First-principles data

## 4H-SiC, Na dopant on a C site, 4H phase, 1×10²⁰ cm⁻³ of off-center Na_C(h) in the +3 charge state, akin to a vacancy-interstitial complex, without electron-phonon scattering
HSE06 (partly with r²SCAN force constants) + T-matrix and Boltzmann transport results
remark: the same calculation in r2SCAN missed its lab check on dopants that give free carriers; the defect's scattering is probably a little low; from a small supercell, whose images affect the defect strongly
average defect scattering rate of 2 THz phonons from the force-constant difference alone: 3.8 ns⁻¹
average defect scattering rate of 3 THz phonons from the force-constant difference alone: 360 ns⁻¹
average defect scattering rate of 4 THz phonons from the force-constant difference alone: 140 ns⁻¹
average defect scattering rate of 6 THz phonons from the force-constant difference alone: 60 ns⁻¹
average defect scattering rate of 8 THz phonons from the force-constant difference alone: 150 ns⁻¹
average defect scattering rate of 12 THz phonons from the force-constant difference alone: 150 ns⁻¹